DFT results

isolated Cu adatom on Mo(110) by RPBE (remark: the same calculation in r2SCAN+rVV10 missed its lab check on barriers) => hopping diffusion barrier in the easiest direction 0.207 eV
isolated F adatom on Pd(111) by PBEsol (remark: the same calculation in r2SCAN+rVV10 missed its lab check on barriers) => hopping diffusion barrier in the easiest direction 0.186 eV
single adatom of Ni on a one-layer-thick WSe2 sheet by rev-vdW-DF2 (remark: the same calculation in r2SCAN+rVV10 missed its lab check on barriers) => hopping diffusion barrier in the easiest direction 0.951 eV
isolated Mn adatom on Ru(0001) by RPBE (remark: the same calculation in r2SCAN+rVV10 missed its lab check on barriers) => hopping diffusion barrier in the easiest direction 0.157 eV
a single Cu adatom on Ir(111) under 3% of biaxial compression by RPBE (remark: not checked against measurements) => hopping diffusion barrier in the easiest direction 0.124 eV
single adsorbed sulfur atom on bare (0001)-oriented theta-TaN terminated by its tantalum plane by r2SCAN+rVV10 (remark: this method missed its lab check on barriers; the slab's magnetism may be an artefact) => hopping diffusion barrier in the easiest direction 0.705 eV
isolated Co adatom on Co(0001) with 0.25 ML of Si substituted into the surface layer by RPBE (remark: not checked against measurements; the added element's arrangement is assumed) => hopping diffusion barrier in the easiest direction 0.128 eV
isolated Co adatom on Nb(110) by PBEsol (remark: the same calculation in r2SCAN+rVV10 missed its lab check on barriers; functionals disagree on its spin) => hopping diffusion barrier in the easiest direction 0.445 eV